| Crystal | Symmetry | Case | Method | Remark | Result | experiment |
|---|---|---|---|---|---|---|
| intermetallic Mn$_{6}$PtAl$_{2}$ | P$\bar{6}$2m, #189 | - | SCAN | doubtful | density of states N(E) averaged over approximately E$_{F}$ ± 0.2 eV 1.058 states/eV per atom | - |
| ordered Zr$_{0.5}$Ti$_{0.5}$O$_{2}$ | I$\bar{4}$m2, #119 | biaxially strained by +1% in the (001) plane | r2SCAN meta-GGA | - | wavenumber of the lowest-lying optical phonon at the Brillouin zone centre (negative if imaginary) -190.6 1/cm; relative permittivity ε$_{r}$ (electronic contribution, averaged over directions) 5.099; n$_{∞}$ (orientational average) 2.258; birefringence (n$_{e}$ − n$_{o}$) -0.122 | Zr0.5Ti0.5O2 (Pbcn): refractive index = 2.2 (film, at 500 nm) |